First-principles data

Calculations on Rh3Mg5 (I4/mmm) with DFT-r2SCAN yield a mean atomic volume of 15.8 Å^3/atom. Calculations on Zn5SeS4 (I-4m2) with r²SCAN+rVV10 yield a formation energy from the elements of -0.94 eV atom⁻¹. With HSEsol, we obtain for Hg8Sr8OS15 (P1) a density ρ of 5.47 g/cm3. Calculations on IrSc6O12(0001) (R-3) with r²SCAN+rVV10 yield an electron affinity E_ea calculated with a semilocal XC functional of 5.57 eV and a semilocal ionization energy of 6.51 eV. With DFT-r2SCAN, we obtain for Y2N (P-3m1) a formation energy from the elements of -1.24 eV atom⁻¹. With DFT-HSE06, we obtain for KZnSb (P63/mmc) a formation energy from the elements of -0.49 eV atom⁻¹. Calculations on PdCu2Te6 (P2_1/c) with r²SCAN+rVV10 yield a formation energy from the elements of -0.12 eV atom⁻¹. With DFT-r2SCAN, we obtain for Ca4Ni3C4N (C2/m) a bulk modulus K of 89 GPa. With r²SCAN, over all directions, we obtain for Pb4GeTe5 (R-3m) a m_e* of 0.24 m_0. With DFT-r2SCAN, we obtain for Al2Mn3Ge(010) (Cmmm) a surface energy γ of 1.23 J m-2. With DFT-r2SCAN, we obtain for the (001) surface of La4Au3Ge (Pmm2) a r²SCAN adsorption energy E_ads of molecularly adsorbed NH3 of -0.74 eV. With r²SCAN+rVV10, we obtain for Cd2Rh (P4/mmm) a shear modulus of 47 GPa and a modulus of elasticity in tension of 123 GPa.